Calculated properties

rhombohedral antimony, Pt at a substitutional site, site fraction 1/32 by DFT (r2SCAN) => lattice constant a 4.283 Å, c-axis length 11.54 Å, mean distance between the dopant and its 6 nearest neighbours 2.803 Å, per-atom volume change ΔV/V0 -3.232 %
Zn11Ca (I41/amd, no. 141), substitutional Ag impurity at the Zn site (site 1 of 3), site fraction 1/22 by DFT (r2SCAN) => lattice constant a 10.56 Å, c-axis length 6.710 Å, mean distance between the dopant and its 12 nearest neighbours 2.836 Å, per-atom volume change ΔV/V0 0.750 %
Sn2NiCu2Ag3 (P-4m2, no. 115), substitutional Au impurity at the Ni site, site fraction 1/4 by DFT (r2SCAN) => lattice constant a 4.006 Å, c-axis length 8.207 Å, mean distance between the dopant and its 12 nearest neighbours 2.883 Å, per-atom volume change ΔV/V0 1.849 %
Pt3Hf2Se5Te5 (Cm, no. 8), substitutional Cl impurity at the Se site (site 1 of 5), site fraction 1/10 by r2SCAN+D3(BJ) => lattice constant a 32.05 Å, length of lattice vector b 3.835 Å, c-axis length 6.345 Å, mean distance between the dopant and its 3 nearest neighbours 2.753 Å, per-atom volume change ΔV/V0 0.066 %
ordered In0.5Ga0.25Al0.25N (Amm2, no. 38), substitutional O impurity at the N site (next to 2 Ga and 2 In), 4.17% O doping by DFT (r2SCAN) => lattice constant a 3.323 Å, length of lattice vector b 6.639 Å, c-axis length 9.534 Å, mean distance between the dopant and its 4 nearest neighbours 2.116 Å, per-atom volume change ΔV/V0 0.560 %
β-germanium nitride (P63/m, no. 176), substitutional Ir impurity at the Ge site, site fraction 1/18 by DFT (r2SCAN) => lattice constant a 7.990 Å, c-axis length 3.085 Å, mean distance between the dopant and its 4 nearest neighbours 1.975 Å, per-atom volume change ΔV/V0 0.216 %
chalcopyrite CuAlSe2 (I-42d), Te substituting for Al, 10% Te by DFT-PBEsol => lattice constant a 5.578 Å, c-axis length 11.16 Å, mean distance between the dopant and its 4 nearest neighbours 2.821 Å, per-atom volume change ΔV/V0 2.005 %
Sn2In2Sr3 (Immm, no. 71), substitutional Zn impurity at the Sn site, site fraction 1/10 by DFT (r2SCAN) => lattice constant a 4.633 Å, length of lattice vector b 4.975 Å, c-axis length 20.67 Å, mean distance between the dopant and its 2 nearest neighbours 2.684 Å, per-atom volume change ΔV/V0 -0.415 %
Pd4LaSe2 (P42/mnm, no. 136) by DFT (r2SCAN) => lattice constant a 7.823 Å, c-axis length 4.184 Å
AgPt6Hf (P4/mmm, no. 123) by DFT-PBEsol => lattice constant a 3.966 Å, c-axis length 7.891 Å, mass per unit volume 19.49 g/cc, average nearest-neighbor distance 2.787 Å, average distance from Hf to its 12 nearest neighbors 2.789 Å
Au4LaSb (F-43m, no. 216) by DFT (r2SCAN) => lattice constant a 8.051 Å
Sn2AlPt9 (P4/mmm, no. 123), substitutional Ni impurity at the Pt site (site 3 of 4), site fraction 1/36 by DFT (r2SCAN) => lattice constant a 3.973 Å, c-axis length 11.92 Å, mean distance between the dopant and its 12 nearest neighbours 2.795 Å, per-atom volume change ΔV/V0 -0.575 %